Calculated properties

Task: estimate the HSE06 result for RhCuTe4 in P2/m (-0.8% uniaxial strain along [100]).
Answer: atomic volume 25.3 Å³/atom

Task: estimate the HSE06 result for RbHS in Cmcm (at 6 GPa).
Answer: calculated band-gap energy 3.92 eV

Q: What does HSE06 give for HgCd$_{2}$MgSe$_{4}$ in I-42m, #121?
A: The atomic volume is 28.4 Å³/atom.

Q: What does QSGW give for Al$_{4}$As$_{3}$Bi in P-43m, #215 (at the lattice parameters of Ga$_{4}$As$_{3}$Bi)?
A: The calculated band-gap energy is 1.15 eV.

Task: estimate the LDA result for LaFBr$_{2}$ in P6$_{3}$/mmc, #194.
Answer: calculated band-gap energy 3.50 eV

Task: estimate the PBEsol result for ThIn2F6 in P-62m.
Answer: relative permittivity ε$_{r}$ (electronic contribution, averaged over directions) 3.789 and direction-averaged n(0) 1.947

Task: estimate the GW (G0W0@HSE06) result for LiNaTeO$_{4}$ in I-4, #82 (ε_[110] = +2.4%, uniaxial).
Answer: calculated band-gap energy 6.86 eV

Q: What does r²SCAN give for Zn$_{2}$AgBO$_{4}$ in I-42m, #121?
A: The m$_{h}$* (harmonic average over directions) is 1.443 mₑ.

Task: estimate the r²SCAN+rVV10 result for NiWTi$_{2}$ in Immm, #71.
Answer: N(E) within ~0.4 eV of E$_{F}$ 0.603 states/eV per atom

Q: What does EAM (force field) give for gamma AlTi?
A: The atomic volume is 16.7 Å³/atom.

Task: estimate the PBEsol result for PtHfSi in F-43m, #216 (at 2.5 GPa).
Answer: lowest Γ-point phonon frequency excluding acoustic modes (imaginary reported as negative) 189.5 1/cm, average κ$_{L}$ at 300 K 31.30 W/(m·K) and directionally averaged lattice thermal conductivity at 300 K without isotope scattering 32.28 W/(m·K)

Task: estimate the PBEsol result for ordered In$_{0.375}$Ga$_{0.625}$P in P3m1, #156.
Answer: bulk modulus 76 GPa